NaSmUO5 [No. 2]
functional: r2SCAN
density: 6.87 g/cm³

Cd4SnAs4 [No. 215]
functional: r²SCAN+rVV10
density: 6.00 g/cm³
energy above competing phases: 151 meV/atom
cohesive energy: 2.35 eV/atom
states at Fermi level: 0.28 per eV per atom